DFT results

tetragonal Ba₂AgIn (P4/mmm, #123)
functional: r2SCAN meta-GGA
mean Bader basin volume (Ba): 30.9 Å³
mean Bader basin volume (Ag): 38.3 Å³
mean Bader basin volume (In): 45.4 Å³